Computed values

Calculations on Co8N [Fm-3m] with DFT (r2SCAN) yield an electrons per atom (filled shells, Co 3d) of 7.7, a band centre from the Fermi level (filled shells, Co 3d) of -2.86 eV, an electrons per atom (filled shells, N 2p) of 4.3 and a band centre from the Fermi level (filled shells, N 2p) of -7.16 eV.
Calculations on Ti8CrSb2 [Immm] with DFT (r2SCAN) yield an electrons per atom (filled shells, Ti 3d) of 3.0, a band centre from the Fermi level (filled shells, Ti 3d) of -1.48 eV, an electrons per atom (filled shells, Cr 3d) of 5.3, a band centre from the Fermi level (filled shells, Cr 3d) of -1.67 eV, an electrons per atom (filled shells, Sb 5s) of 1.5 and a band centre from the Fermi level (filled shells, Sb 5s) of -10.80 eV.
Calculations on Pt3CuGa [C2/c] with DFT (r2SCAN) yield an electrons per atom (filled shells, Ga 4p) of 2.3 and a band centre from the Fermi level (filled shells, Ga 4p) of -4.74 eV.
Calculations on RbTlGe2F6 [C2/c] with DFT (r2SCAN) yield an electrons per atom (filled shells, Ge 4s) of 1.5, a band centre from the valence band top (filled shells, Ge 4s) of -3.97 eV, an electrons per atom (filled shells, Ge 4p) of 1.1, a band centre from the valence band top (filled shells, Ge 4p) of -3.11 eV, an electrons per atom (filled shells, F 2p) of 5.6 and a band centre from the valence band top (filled shells, F 2p) of -3.87 eV.
Calculations on ScNiPtAl [F-43m] with DFT (r2SCAN) yield an electrons per atom (filled shells, Sc 3d) of 2.0, a band centre from the Fermi level (filled shells, Sc 3d) of -2.95 eV, an electrons per atom (filled shells, Ni 3d) of 8.9, a band centre from the Fermi level (filled shells, Ni 3d) of -2.01 eV, an electrons per atom (filled shells, Pt 5d) of 9.0 and a band centre from the Fermi level (filled shells, Pt 5d) of -4.24 eV.
Calculations on Mo15Se19 [P63/m] with DFT (r2SCAN) yield an electrons per atom (filled shells, Mo 4d) of 5.2, a band centre from the Fermi level (filled shells, Mo 4d) of -2.44 eV, an electrons per atom (filled shells, Se 4p) of 4.3 and a band centre from the Fermi level (filled shells, Se 4p) of -3.13 eV.
With r²SCAN+rVV10, we obtain for Cs2YScTe4 [P2/m] an electrons per atom (filled shells, Cs 5p) of 6.0, a band centre from the valence band top (filled shells, Cs 5p) of -8.97 eV, an electrons per atom (filled shells, Y 4d) of 1.8, an electrons per atom (filled shells, Sc 3d) of 1.6, an electrons per atom (filled shells, Te 5s) of 1.8 and a band centre from the valence band top (filled shells, Te 5s) of -10.35 eV.
With r²SCAN+rVV10, we obtain for Tl3Sr2UTe6 [C2/m] an electrons per atom (filled shells, Tl 6s) of 1.9, a band centre from the valence band top (filled shells, Tl 6s) of -4.45 eV, an electrons per atom (filled shells, Tl 6p) of 1.1, an electrons per atom (filled shells, U 6d) of 2.7, an electrons per atom (filled shells, U 5f) of 2.9 and a band centre from the valence band top (filled shells, U 5f) of -0.71 eV.
Calculations on kalsilite (KAlSiO4) [P63] with DFT (r2SCAN) yield an electrons per atom (filled shells, K 3p) of 6.0, a band centre from the valence band top (filled shells, K 3p) of -11.35 eV, an electrons per atom (filled shells, Al 3p) of 0.7, a band centre from the valence band top (filled shells, Al 3p) of -3.57 eV, an electrons per atom (filled shells, Si 3p) of 0.9 and a band centre from the valence band top (filled shells, Si 3p) of -3.99 eV.
Calculations on Y2Ru12Si7 [P-6] with DFT (r2SCAN) yield an electrons per atom (filled shells, Y 4d) of 2.0, a band centre from the Fermi level (filled shells, Y 4d) of -2.51 eV, an electrons per atom (filled shells, Ru 4d) of 7.4, a band centre from the Fermi level (filled shells, Ru 4d) of -2.56 eV, an electrons per atom (filled shells, Si 3p) of 2.7 and a band centre from the Fermi level (filled shells, Si 3p) of -3.90 eV.
With DFT (r2SCAN), we obtain for half-Heusler LuAuSn an electrons per atom (filled shells, Sn 5s) of 1.4, a band centre from the valence band top (filled shells, Sn 5s) of -7.98 eV, an electrons per atom (filled shells, Sn 5p) of 3.1 and a band centre from the valence band top (filled shells, Sn 5p) of -3.01 eV.
Calculations on TaAl3 [Pmmn] with DFT (r2SCAN) yield an electrons per atom (filled shells, Ta 5d) of 4.5, a band centre from the Fermi level (filled shells, Ta 5d) of -2.35 eV, an electrons per atom (filled shells, Al 3p) of 2.1 and a band centre from the Fermi level (filled shells, Al 3p) of -4.17 eV.
Calculations on CuZnSe2 [Cm] with DFT (r2SCAN) yield an electrons per atom (filled shells, Cu 3d) of 9.6, a band centre from the Fermi level (filled shells, Cu 3d) of -2.34 eV, an electrons per atom (filled shells, Zn 3d) of 10, a band centre from the Fermi level (filled shells, Zn 3d) of -6.65 eV, an electrons per atom (filled shells, Se 4p) of 4.9 and a band centre from the Fermi level (filled shells, Se 4p) of -2.86 eV.
Calculations on NbNiRuRh [Pmmm] with DFT (r2SCAN) yield an electrons per atom (filled shells, Rh 4d) of 8.2 and a band centre from the Fermi level (filled shells, Rh 4d) of -3.20 eV.
Calculations on NbPt5 [Cmmm] with DFT (r2SCAN) yield an electrons per atom (filled shells, Nb 4d) of 4.0, a band centre from the Fermi level (filled shells, Nb 4d) of -4.01 eV, an electrons per atom (filled shells, Pt 5d) of 8.9 and a band centre from the Fermi level (filled shells, Pt 5d) of -3.73 eV.
Calculations on PtSc7Br12 [R-3] with r²SCAN+rVV10 yield an electrons per atom (filled shells, Pt 5d) of 8.7, a band centre from the valence band top (filled shells, Pt 5d) of -4.40 eV, an electrons per atom (filled shells, Sc 3d) of 1.7, a band centre from the valence band top (filled shells, Sc 3d) of -2.98 eV, an electrons per atom (filled shells, Br 4p) of 5.4 and a band centre from the valence band top (filled shells, Br 4p) of -5.23 eV.